Simulation summary

According to BLYP, In3BiO7 [Cmcm] has a density of states within about 0.4 eV of the Fermi level of 0.209 states/eV per atom.
At the HISS level, Y6BiO12 [R-3] (-1.6% uniaxial strain along [0001]) shows a density of states within about 0.4 eV of the Fermi level of 0.434 states/eV per atom, an energy relative to the unstrained cell of 2.582 meV/atom and a uniaxial stress, positive in tension of -3.819 GPa.
According to LDA, the barium copper tin germanide BaCuSn2Ge [No. 107] has a density of states within about 0.4 eV of the Fermi level of 0.302 states/eV per atom and a highest zone-centre vibration of the computed cell of 214.4 cm⁻¹.
At the LDA level, Zr4Mo4Al3Ga intermetallic [No. 38] (biaxially strained by +2.4% in the (001) plane, cell otherwise fixed) shows a density of states within about 0.4 eV of the Fermi level of 0.591 states/eV per atom.
According to WC, Re2S2TeSe [No. 44] has a density of states within about 0.4 eV of the Fermi level of 0.208 states/eV per atom and an energy of mixing from ReSTe and ReSSe in the F-43m structure of 12.83 meV/atom.
According to HISS, Ga2SbSe [No. 12] has a density of states within about 0.4 eV of the Fermi level of 0.284 states/eV per atom.
According to PBEsol, TaNb2Mo2Rh [I4mm] (at 4 GPa) has a density of states within about 0.4 eV of the Fermi level of 0.689 states/eV per atom.
According to SG4, the lutetium scandium indium sulfide LuScIn4S8 [No. 12] (biaxial ε∥ = -3%, (010) plane) has a density of states within about 0.4 eV of the Fermi level of 0.381 states/eV per atom.
At the LDA level, HfIn2 [P4/mmm] shows a density of states within about 0.4 eV of the Fermi level of 0.696 states/eV per atom.
At the r2SCAN level, Y2La4Pd3Pt3 intermetallic [No. 139] shows a density of states within about 0.4 eV of the Fermi level of 0.700 states/eV per atom.
According to r2SCAN, Ti3SnN2 [P63/mmc] has a density of states within about 0.4 eV of the Fermi level of 0.532 states/eV per atom.
At the optB88-vdW level, Mo2RuIr5Al4 intermetallic [No. 139] shows a density of states within about 0.4 eV of the Fermi level of 0.325 states/eV per atom.